{"compound": "Li2AgCrCl6", "space_group": "R3, No. 146", "method": "r2SCAN+U", "magnetic moment per atom [μ_B/atom]": 0.30}
{"compound": "KTlMnBr4", "space_group": "P2_1/m, No. 11", "method": "r2SCAN+U+rVV10", "magnetic moment per atom [μ_B/atom]": 0.00}